First-principles data

crystal & functional & remark & distance to the nearest Ti atom (at the easiest hop's saddle) [Å] & height above the clean surface's outermost atom (at the easiest hop's saddle) [Å] & magnitude of its Hirshfeld spin moment (at the easiest hop's saddle) [μB] \\
\hline
Nb adatom on Ti(0001) & DFT-PBEsol & the program warned about an electronic state; functionals disagree on its spin & 2.50 & 1.74 & 1.19 \\